Crystal & Symmetry & System & Theory & Remark & Result \\
\hline
Sc_Al in NiAl(100) (Al-terminated, top-plane site) & - & - & r2SCAN+rVV10 on rescaled rev-vdW-DF2 geometries & the same calculation in rev-vdW-DF2 missed its lab check on pure metals & segregation energy relative to the equivalent site 5.7 Å below the surface (negative if this site is favored) -1.59 eV \\
gold (Au) & Fm-3m, no. 225 & Fe replacing Au at the peak of the γ-surface path for a 1/6[11-2] displacement on (111) & RPBE on r2SCAN geometries & not checked against measurements & E_seg at the site nearest the fault plane, negative for binding 0.059 eV; E_seg at the most stable site near the fault, negative for binding 0.003 eV \\
one Ag atom filling a single Ti vacancy 0.2 Å beneath the Si/Ti-terminated (0001) facet of Ti5Si3 & - & - & BEEF-vdW on rescaled rev-vdW-DF2 geometries & the same calculation in rev-vdW-DF2 missed its lab check on pure metals; reference state: not fully relaxed & segregation energy relative to the equivalent site 5.1 Å below the surface (negative if this site is favored) -1.31 eV \\
Hf & P63/mmc & Cu on Hf's site at the I2 stacking fault on (0001) & RPBE on r2SCAN geometries & not checked against measurements & E_seg at the site nearest the fault plane, negative for binding -0.130 eV; E_seg at the most stable site near the fault, negative for binding -0.133 eV \\